Computed values

QSGW with the vertex predicts that monoclinic HgAg2SiSe3S (Cm) has an E_g (QSGW with vertex corrections) of 1.52 eV and an E_g^dir (QSGW + vertex) of 1.56 eV.

DFT (PBEsol) predicts that hexagonal V2Ti3Si3 (P63/mcm) has a volume per atom of 14 Å3/atom.

DFT (r2SCAN) gives monoclinic Pd13Fe (C2/m) an E_f of 0.0 eV/atom.

DFT (r2SCAN) predicts that monoclinic Ta2Zr2C3(0 0 1) (C2/m) has a surface energy per unit area of 2.5 J/m².